{"formula": "CH3CH(CH3)CH(CH3)CH3 adsorbed on Ru(0001)", "xc": "rev-vdW-DF2", "max. C-C bond length (adsorbate) [Å]": 1.54, "r(C–H) within the adsorbate [Å]": 1.14}
{"formula": "amorphous SiO2 with 4.1 OH/nm²", "case": "band of the bend of OH bonded to Si (mixed with the Si-O stretch of OH bonded to Si; motion of the slab's own bonds; the lower in wavenumber of 2 such; one mode per cell) at the reacting site before the step O-H* + SiH2I2 → O-SiH2I* + HI, A_cell = 1.5 nm²", "xc": "PBEsol", "remark": "not checked against measurements; one small patch, and a learned potential made the glass; less sure, as it couples to atoms that were held", "IR intensity per cell with the field normal to the surface [km/mol]": 21}
{"formula": "chlorine-passivated Si(100)-2×1 surface with a single Cl on every dimer atom", "case": "C atom (in C7H6O; bonded to H and 2 C; one of 5 alike) of reacted benzaldehyde (inserted into a surface Si-Si bond), 0.85 nm⁻² coverage", "xc": "r2SCAN+rVV10", "remark": "other products may be lower", "carbon–hydrogen bond length [Å]": 1.08, "interatomic distance between bonded C atoms [Å]": 1.39, "perpendicular height above the outermost heavy atom of the adsorbate-free substrate [Å]": 2.8}
{"formula": "decomposition of surface-bound CH3CH2CH2CH2 to surface-bound CH3CH2CH2CH and hydrogen adatom on Co(0001)", "xc": "rev-vdW-DF2", "remark": "this method missed its lab check", "E_a from the adsorbed reactant [eV]": 0.51}
{"formula": "bare Mo(110) surface", "case": "reaction MoCp2H2 → C10H11Mo* + H* (by C-H scission; MoCp2H2 = bis(cyclopentadienyl)dihydridomolybdenum) at a full inhibitor layer of acetic acid (bound by AcOH → C2H3O* + O* + ½ H2; 3.9 per nm²), less one molecule per cell,, slab cell with a surface area of 1.54 nm²", "xc": "rev-vdW-DF2//r2SCAN+rVV10", "remark": "not checked against measurements; a spectator ligand has slipped on or left its metal; no path to this product was searched; the inhibitors move aside, over an unknown barrier", "reaction energy to the adsorbed products, relative to the separated reactants [eV]": -1.09}
{"formula": "alpha-Al2O3", "sg": "R-3c", "case": "substitutional carbon impurity at the oxygen site (C_{O}), charge -1, C2 symmetry, local vibrational mode: the highest of 2", "xc": "r2SCAN", "KE(defect C)/KE(mode)": 0.78, "mode kinetic energy fraction on Al at 1.88 Å from the defect C atom (higher value of 2 such neighbors)": 0.06, "fractional contribution to the mode's kinetic energy from the smaller contributor of 2 aluminum atoms 1.88 Å from the defect's carbon": 0.06, "inclination to the c axis of the motion of the carbon atom in the defect [deg]": 48}
{"formula": "SiI3CH3* dissociation into SiI2CH3* and I* on the Si-terminated C49-TiSi2(021) surface (a < c < b)", "xc": "harmonic transition-state theory on RPBE//rev-vdW-DF2", "remark": "the reactant is unbound in this method, so this means little", "log10 of the forward rate constant in s⁻¹ at 200 °C": 9.4, "log10 of the forward rate constant in s⁻¹ at 300 °C": 10.0, "log10 of the forward rate constant in s⁻¹ at 400 °C": 10.3}
{"formula": "a (001) superlattice of perovskite SrTiO3 and SrHfO3", "case": "1 and 1 cation planes in turn, stress-free, space group Pc, pseudocubic axes a ≤ b, single domain at 0 K and fixed strain", "xc": "r2SCAN+rVV10 with PBEsol's Born charges and ε∞", "remark": "this method missed its lab check; the cell is polar, so this may be a frozen ferroelectric's response; its symmetry isn't settled; omits the quantum motion that keeps real SrTiO3 non-polar", "orientationally averaged static dielectric constant": 50.1, "out-of-plane static relative permittivity": 43.2, "static dielectric constant along a": 53.6, "static ε_r along b": 53.6, "total (ionic + electronic) dielectric constant in the c direction": 43.2}
{"formula": "amorphous In-Ga-Zn-O (In:Ga:Zn = 5:1:6)", "case": "O atom (bonded to 1 In, 1 Ga and 1 Zn at 1.91 to 2.08 Å), quenched structure 2, no defects", "xc": "r2SCAN with semicore states", "remark": "such values missed their lab check; a learned potential made the glass", "C_Q (e²qQ/h) of ¹⁷O [MHz]": -3.39}
{"formula": "interstitial O in a TiN(001)/m-HfO2(010)/TiN(001) stack", "case": "2.1 Å from the outermost atomic plane of the electrode at interface 1, 9.4×10¹³ cm⁻²", "xc": "PBEsol", "remark": "one site in one model; the defect moves or rebonds away from this site; includes another atom's leaving its site", "defect-induced gain in Bader electrons of the electrode": -0.80, "atoms-in-molecules (AIM) net charge on the oxygen atom [e]": -1.27}
{"formula": "non-crystalline Ga-Zn oxide of metal composition Ga:Zn = 1:1", "case": "Ga atom (bonded to 4 O; 3.61 Å from the defect) at an O vacancy (charge 0; the missing O was bonded to 1 Ga and 3 Zn; nearest metals Ga at 1.6 Å, Zn at 1.8 Å, Zn at 2.5 Å, Zn at 2.7 Å and Ga at 3.6 Å)", "xc": "HSE06 on r2SCAN geometries", "remark": "such values missed their lab check; a learned potential made the glass", "C_Q(⁷¹Ga) [MHz]": 26.9}
{"formula": "SiF3–CH3 + H3O⁺(aq) (Si–C acid hydrolysis, low-k OSG cluster model)", "case": "extra explicit waters: 2, etchant: 1 M, mechanism: associative", "xc": "ωB97M-V/C-PCM//B3LYP-D4", "remark": "this method missed its lab check; probably too high, as the hydronium must stay beside the bond", "ΔG‡ at 25 °C (maximum rise in G from the reactants or any prior minimum) [kJ mol⁻¹]": 198.3, "log10(k_Eyring/s⁻¹) per bond at 25 °C with 1 mol/L etchant": -21.9}
{"formula": "gaseous WO2H⁻", "case": "singlet, anion of: hydridodioxotungsten", "xc": "B2GP-PLYP-D3(BJ)//ωB97X-D3(BJ)", "remark": "a ground state's spin is unsure", "ΔE(singlet → triplet) excluding zero-point energy [eV]": 0.03}
{"formula": "Ni-doped tetragonal (P42/nmc) ZrO2 with Ni on 3.12% of cation sites and compensating vacancies on 1.56% of O sites", "case": "cell and ions relaxed to zero stress, single Zr31NiO63 SQS cell", "xc": "HSE06 on r2SCAN+rVV10 geometries", "remark": "not checked against measurements", "computed energy band gap (counting any defect levels) [eV]": 5.01}
{"formula": "TiN(001)/amorphous ZrO2/TiN(001)", "case": "O atom (bonded to 1 Ti at 2.07 Å and 3 Zr at 2.11 to 2.16 Å; 2.0 Å into the amorphous ZrO2 from the electrode's outer plane) in a stack", "xc": "LAK ΔSCF on r2SCAN geometries", "remark": "atoms' shifts narrowly missed their lab check; one small model of the interface; the stack has a lower, rebuilt form; the shift's zero is unsure by a few tenths of an eV", "E_B − ⟨E_B⟩ for O 1s (average taken in amorphous ZrO2, 3–5.5 Å from the metal) [eV]": 0.22}
{"formula": "4H-SiC", "sg": "P63mc", "case": "titanium interstitial defect (Ti_{i})", "xc": "r2SCAN with HSE06 band edges", "remark": "a lower state may be missing", "E_ZPL (hole capture, initial charge +1) [eV]": 1.96, "d_FC (hole capture, initial charge state +1) [eV]": 0.38, "average phonon energy ⟨ħω⟩ for hole trapping at a defect of charge +1 [meV]": 91, "lower bound on the Huang–Rhys factor S for hole capture in charge state +1": 4.2, "classical hole capture barrier (q = +1) [eV]": 1.61, "emission linewidth at 300 K for hole capture by the +1 charge state [eV]": 0.45}
{"formula": "tetragonal GeO2", "case": "nitrogen–vacancy complex (N_{O}–V_{O}), charge +2, spin 1/2, about C2v symmetry, nucleus: O with 3 Ge at 1.87 to 1.90 Å, 5.15 Å from the atom with the most spin, mean of 4 alike", "xc": "r2SCAN on HSE06 geometries", "remark": "in a test radical the isotropic part was over 25% off the all-electron value", "a_iso(¹⁷O) [MHz]": -0.79, "¹⁷O axial hyperfine parameter b with A∥ = a + 2b [MHz]": -0.50}
{"formula": "bare W(110)", "case": "F atom (bonded to 2 W of the surface; one of 2 alike) of reacted XeF2 (split into Xe (on W) and 2 × F (on W)), coverage 0.88 per nm²", "xc": "r2SCAN on r2SCAN+rVV10 geometries", "remark": "other products may be lower", "Bader charge on F in the ground state [e]": -0.72, "Q_Bader of F (final state, incl. core-hole charge) [e]": -0.06, "Bader electrons gained by the adsorbate upon core-hole creation (overestimates the charge transfer)": 0.35}
{"formula": "gas-phase dissociation C6F5⁺ → C6F4⁺ (SMILES Fc1c#cc(F)c(F)c1F) + F", "case": "parent molecule: pentafluorophenyl radical", "xc": "ωB97M-V//ωB97X-D3(BJ)", "remark": "not checked against measurements; a ground state's spin is unsure; spin-contaminated", "ΔE_diss(0 K) [eV]": 4.05}
{"formula": "V_O with added H near the a-SiO2/a-InGaZnO4 interface (model 2)", "case": "5.7 Å into the a-SiO2 from interface 2", "xc": "HSE06", "remark": "one site in one model; the passivant doesn't stay bonded at the defect; its depth differs with its charge; this method missed its lab check", "thermodynamic transition level ε(+3/+1) relative to the valence band maximum of amorphous InGaZnO4 [eV]": 1.74}
{"formula": "SiFI3 bound to the silicon-terminated (10-11) face of hexagonal-phase MoSi2", "xc": "rev-vdW-DF2", "remark": "this method missed its lab check", "surface binding energy of the adsorbate, E_b (negative if bound) [eV]": -0.69, "ΔE_form (ref. HF(g), SiH4(g), HI(g), H2(g)) [eV]": -3.86}
{"formula": "NiSi", "sg": "Pnma", "case": "freestanding NW (wire axis ∥ [100], D = 0.77 nm), 20 atoms per unit cell, composition Ni10Si10, T = 300 K, transport along the wire axis", "xc": "r2SCAN", "remark": "not checked against measurements; partly reconstructed from the ideal cut", "Sharvin conductance at a Fermi-level offset of -0.2 eV [G₀]": 2.02, "Sharvin conductance at a Fermi-level offset of -0.1 eV [G₀]": 1.74, "Sharvin conductance at a Fermi-level offset of +0.1 eV [G₀]": 2.96, "Sharvin conductance at a Fermi-level offset of +0.2 eV [G₀]": 2.81}
{"formula": "polar orthorhombic Hf0.5Zr0.5O2 (space group Pca2_1) with 12.5% of the cations replaced by Y and 12.5% by Nb", "case": "cell and ions relaxed to zero stress, single Hf12Zr12Y4Nb4O64 SQS cell", "xc": "r2SCAN", "remark": "not checked against measurements", "average high-frequency dielectric constant ε_∞": 4.97}
{"formula": "amorphous In-Ga-Zn oxide (In:Ga:Zn = 2:1:3)", "case": "24 In atoms, defect-free, quenched sample 2", "xc": "r2SCAN with semicore states", "remark": "such values missed their lab check, which had only other elements; a learned potential made the glass", "¹¹⁵In C_Q magnitude averaged over all sites [MHz]": 244, "average absolute nuclear quadrupole coupling constant (C_Q) of ¹¹⁵In for the 15 sites with 5-fold oxygen coordination [MHz]": 250, "average absolute nuclear quadrupole coupling constant (C_Q) of ¹¹⁵In for the 8 sites with 6-fold oxygen coordination [MHz]": 232}
{"formula": "a-Si3N4 with 4.3 NH2/nm² and 4.3 NH/nm²", "case": "reaction [C5HF6O2]* + Hf(NMe2)4 → NMe2* + [C5HF6O2]Hf(NMe2)3 (Hf(NMe2)4 = tetrakis(dimethylamido)hafnium) at a full inhibitor layer of hexafluoroacetylacetone (enol) (bound by Hhfac + NH2* → C5HO2F6* + NH3; 1.7 per nm²), supercell area 1.16 nm², p_gas = 10 Pa", "xc": "transition-state theory on rev-vdW-DF2//r2SCAN+rVV10", "remark": "not checked against measurements; its edge-sharing tetrahedra may be unusually reactive; one patch of a glass that a learned potential made; the slab has a lower form; with estimated vibrations", "lg(r_net / s⁻¹) per site, competing pathways excluded, T = 150 °C": -26.3, "lg(r_net / s⁻¹) per site, competing pathways excluded, T = 250 °C": -22.6, "lg(r_net / s⁻¹) per site, competing pathways excluded, T = 350 °C": -20.0}
{"formula": "SrRh6As4", "sg": "P-6m2", "case": "structure optimized with r2SCAN", "xc": "PBEsol + Boltzmann transport with a constant mean free path", "remark": "not checked against measurements", "transverse Lorentz-force magnetoresistance Δρ/ρ (mean over three axes, B × MFP = 100 T nm) [%]": 1.3, "transverse Lorentz-force magnetoresistance Δρ/ρ (mean over three axes, B × MFP = 1000 T nm) [%]": 39, "orbital magnetoresistance with field parallel to current (average of three axes, B times mean free path = 100 T nm) [%]": 0.70, "orbital magnetoresistance with field parallel to current (average of three axes, B times mean free path = 1000 T nm) [%]": 15}
{"formula": "atomic Rh adsorbed on Rh(111)", "xc": "rev-vdW-DF2", "net Bader charge of the adsorbate [e]": 0.01, "work function shift on adsorption at 1 adsorbate per 1.01 nm² [eV]": -0.40, "highest-frequency harmonic mode of the adsorbate [1/cm]": 185}
{"formula": "bare anatase TiO2(101)", "case": "surface Ti atom (bonded to 5 O, and to Br of the adsorbate; 0.5 Å below the adsorbate-free surface's top heavy atom) beside reacted HBr (split into Br (on Ti) and H (on O)), coverage 0.86 per nm²", "xc": "r2SCAN ΔSCF on r2SCAN+rVV10 geometries", "remark": "its lab check passed, but had no case like this; its calibration, in a metal, may not carry over; other products may be lower; less sure for a transition metal in a compound", "Ti 2p3/2 XPS peak position on a binding-energy scale zeroed at the adsorbate-free surface's vacuum level and calibrated with one measured line [eV]": 463.29}
{"formula": "free pair of neutral sodium and potassium atoms", "case": "lowest-energy spin-unrestricted solution found", "xc": "scalar-relativistic r2SCAN", "remark": "spin-contaminated, so the true ground state's may differ", "net unpaired electron count at an internuclear distance of 0.45 Å": 2}
{"formula": "monoclinic Ga2O3", "case": "substitutional yttrium impurity at the gallium site (Y_{Ga}), charge 0, on the Ga site with 6 O at 1.94 to 2.07 Å, atom: O with 2 Ga at 1.82 Å and 1 Y at 2.14 Å, 2.1 Å from the defect", "xc": "HSE06 ΔSCF on r2SCAN geometries", "remark": "such values missed their lab check", "oxygen 1s core-electron binding energy minus its value at the same site in the defect-free lattice [eV]": -0.31, "O 1s core-level binding energy shift relative to the average over O sites in the perfect crystal [eV]": -0.18}
{"formula": "Zr on W's site beside O on Se's site in free-standing monolayer 2H-WSe2", "xc": "r2SCAN+rVV10+SOC", "remark": "such values missed their lab check", "(0/-1) CTL above the VBM [eV]": 0.37, "(0/-1) CTL below the CBM [eV]": 1.04, "position of the 0/-1 defect transition level relative to E_vac [eV]": -4.72, "(-1/-2) CTL above the VBM [eV]": 1.31, "(-1/-2) CTL below the CBM [eV]": 0.10, "position of the -1/-2 defect transition level relative to E_vac [eV]": -3.78}
{"formula": "aqueous cleavage of the Si-Si bond of SiH(OH)-SiH2 in the ring SiH(OH)(SiH2)4 (a cluster model of amorphous silicon) by HF2⁻", "case": "extra explicit waters: 3, etchant: 1 M, mechanism: associative", "xc": "ωB97M-V/SMD//B3LYP-D4", "remark": "this method missed its lab check", "ΔG‡ at 25 °C (maximum rise in G from the reactants or any prior minimum) [kJ mol⁻¹]": 47.7, "log10(k_Eyring/s⁻¹) per bond at 25 °C with 1 mol/L etchant": 4.4, "log10 k_Eyring (second order, per bond, k in L mol⁻¹ s⁻¹, dilute limit, 25 °C)": 4.4}